Computed values

- tetragonal MgCoNi2C in No. 123: mBEEF density of states within about 0.4 eV of the Fermi level 0.607 states/eV per atom
- tetragonal TiAu2 in No. 139, Bi substituting for Au (BiAu), 1 in 18: r2SCAN substitution energy 2.42 eV
- orthorhombic Ca2SnTe3 in No. 71, Bi substituting for Sn (BiSn), 20% Bi: PBEsol calculated widest gap near the Fermi level 0.947 eV, calculated gap between filled and empty levels 0.000 eV
- orthorhombic La2Ru2Al(100) surface in No. 71, 4.0 Å film: MVS density of states within about 0.2 eV of the Fermi level 0.711 states/eV per atom
- monoclinic Hf2ZrNiPd3As4 in No. 8: B1WC (remark: doubtful: it includes the strain energy of another functional's geometry) energy of mixing from Hf2ZrNi4As4 and Hf2ZrPd4As4 in the I-42m structure 3.507 meV/atom
- monoclinic Pb3SSeTe(100) surface in No. 12, 13.0 Å film: MS-B86bl ionization energy 4.31 eV
- orthorhombic Mg3Ga in No. 59, Hg substituting for Ga (HgGa), 1 in 8: rev-vdW-DF2 density of states within about 0.4 eV of the Fermi level 0.382 states/eV per atom
- cubic YRuGa3 in No. 221, In substituting for Ga (InGa) (10-fold site), 1 in 18: r2SCAN substitution energy 0.61 eV